Calculated properties

near-interface In_Al in an a-Al2O3/a-InGa3Zn2O8 stack, 1.3 Å into the amorphous Al2O3 from interface 2, at a site bonded to 4 O by TASK (remark: one site in one model; shallow levels aren't counted) => thermodynamically stable charge state for all Fermi levels in the gap of amorphous InGa3Zn2O8 0.00 e